Calculated properties

compound & space group & case & theory & result & measured \\
\hline
NdCo2B2 & I4/mmm, No. 139 & - & r²SCAN & ΔHf -0.46 eV/atom & - \\
RhSb3 & Im-3 & - & r²SCAN+rVV10 & bulk modulus 102 GPa & bulk modulus = 95 GPa (skutterudite, powder, 298 K, Birch fit below 10 GPa, B0' fixed at 6, high-pressure XRD) \\
HfZr3N & Pmn21 & (010) surface & RPA, on RPBE's structures & RPA adsorption energy of CO -2.89 eV & - \\
(11-26) Zr3O surface & R-3c, No. 167 & - & r²SCAN & surface energy per unit area 2.01 J/m^2 & - \\
BaAg2Al3 & P6/mmm & - & r²SCAN & ΔHf -0.26 eV/atom & - \\
Tb2PdO4 & Cmce, No. 64 & - & r²SCAN & ΔHf -2.94 eV/atom & - \\
Ag2GaAlO4 & P2/c, No. 13 & - & HSE & calculated E_gap 2.45 eV & - \\
Cu2HgIn2S5 & C2221 & - & r²SCAN & total magnetic moment per atom 0.00 Bohr magnetons per atom & - \\
Ti4AlGe7 & I-4m2, No. 119 & - & GGA-PBEsol & total magnetic moment per atom 0.00 Bohr magnetons per atom & - \\
(21-31) Cu3RuO6 surface & R-3, No. 148 & - & r²SCAN & surface energy per unit area 0.87 J/m^2 & - \\
PtIrO4 & Cmmm, No. 65 & - & r²SCAN & ρ 11.56 g/cm^3; ΔE vs. competing phases 29 meV/atom; E_coh per atom 4.79 eV/atom; DOS(EF) 0.32 per eV per atom & - \\
Cd4ZnS5 & R3m, No. 160 & K_{Cd} defect & r²SCAN, against HSE06's band edges & donor depth below Ec 1.48 eV; acceptor transition level relative to the valence band maximum 0.72 eV; deepest defect transition level, from the nearer of the VBM and CBM 0.72 eV; defect emission peak energy 1.17 eV; classical barrier for nonradiative carrier capture 0.97 eV & - \\
(10-11) NbN surface & P-62m, No. 189 & - & r²SCAN & surface energy per unit area 2.42 J/m^2 & - \\
Zn2SiO4 & R-3, No. 148 & V_{Si}[0] defect, Si-rich chemical potentials & r²SCAN & ΔEf 13.76 eV & - \\
HgIn2Se2 & R-3m, No. 166 & - & vdW-DF3-opt2 & total magnetic moment per atom 0.00 Bohr magnetons per atom & - \\
BaRh2Ge4S6 & Pbca, No. 61 & - & r²SCAN & ΔHf -0.88 eV/atom & - \\
NiPt2Te2 & C2/c & - & r²SCAN+rVV10 & ρ 12.77 g/cm^3; E_coh per atom 4.60 eV/atom; DOS(EF) 0.424 per eV per atom & - \\
YPt2Al & P63/mmc & - & r²SCAN & volume 18.6 Å³/atom & - \\
TbScGe & I4/mmm & - & r²SCAN & bulk modulus 76 GPa & - \\
(10-1) Ni16GeP5 surface & P-1, No. 2 & nonmagnetic calculation & r²SCAN & work function 4.71 eV & - \\
L10 FePd & - & - & r²SCAN & bulk modulus 179 GPa & - \\
BaAlSiH & P3m1 & - & HSE & calculated minimum direct energy gap 1.64 eV; calculated SOC-corrected band gap 1.18 eV & - \\
Lu2Be2SiO7 & P-421m, No. 113 & - & HSE & calculated minimum direct energy gap 6.83 eV & - \\
GaAl3Sb4 & P-43m, No. 215 & - & r²SCAN+rVV10 & ρ 4.56 g/cm^3; ΔE vs. competing phases 2 meV/atom; E_coh per atom 3.41 eV/atom & - \\
K2NaBP2 & C2/m & - & derived from HSE06, and from the study of doping limits (r²SCAN, against HSE06's band edges) & energy difference between the n-type and p-type doping limits 1.89 eV & - \\
TaNi2Ru & P4/mmm & (001) surface & r²SCAN & surface energy per unit area 2.84 J/m^2 & - \\
ZnNiAl4O8 & F-43m, No. 216 & - & r²SCAN+U & largest atomic magnetic moment 1.68 μB; saturation magnetisation μ_0M_s 0.00 T; lowest energy among non-FM spin configurations, referenced to FM -2 meV per magnetic atom & - \\
RuAsSe & P21/c, No. 14 & - & r²SCAN & volume 17.7 Å³/atom & - \\
Mn2CoB2 & Cmmm & (131) surface & r²SCAN & work function 4.22 eV & - \\
Ag2In2TeSe3 & C2, No. 5 & - & HSE & calculated E_gap 0.91 eV & - \\
MgZn7Se8 & F-43m & - & HSE & total magnetic moment per atom 0.00 Bohr magnetons per atom & - \\
Ni6SiB2 & Immm, No. 71 & - & GGA-PBEsol & volume 9.3 Å³/atom & - \\